Calculated properties

We ran HSE06 hybrid DFT on a (110)-oriented PdAl2 surface (Fm-3m) (14.6 Å film) and found that its density of states within about 0.2 eV of the Fermi level is 0.323 states/eV per atom. When a (11-20)-oriented Zr2Nb2C3 surface (R-3m) (6.4 Å film) is calculated with DFT-LDA, the density of states within about 0.2 eV of the Fermi level is 0.732 states/eV per atom. When a (010)-oriented TaNbMoP3 surface (Amm2) (9.8 Å film) is calculated with HSE06 hybrid DFT (remark: doubtful: the cells may differ in a second way, such as a distortion that only some of them made, so their differences needn't come from the stated change), the density of states within about 0.2 eV of the Fermi level is 0.395 states/eV per atom. We ran r2SCAN meta-GGA on the (001) surface of La3FeC3 (Cmcm) (5.4 Å film) and found that its density of states within about 0.2 eV of the Fermi level is 0.415 states/eV per atom, its spin polarisation near the Fermi level is 35.34 % and its largest spin moment on one atom is 1.684 μB. We ran DFT (PBEsol) on the (101) surface of CoIn2 (I4/mcm) (8.4 Å film) and found that its density of states within about 0.2 eV of the Fermi level is 0.887 states/eV per atom. When the (110) surface of ZrTaIr2 (P4/mmm) (10.5 Å film) is calculated with r²SCAN+SOC, the density of states within about 0.2 eV of the Fermi level is 0.876 states/eV per atom. We ran HISS on the (001) surface of FeCo4Ni4 (I4/mmm) (5.2 Å film) and found that its density of states within about 0.2 eV of the Fermi level is 0.166 states/eV per atom, its spin polarisation near the Fermi level is 65.59 % and its largest spin moment on one atom is 3.441 μB. When a (100)-oriented WTi3Mo2C6 surface (C2/m) (13.7 Å film) is calculated with optB88-vdW, the density of states within about 0.2 eV of the Fermi level is 0.400 states/eV per atom.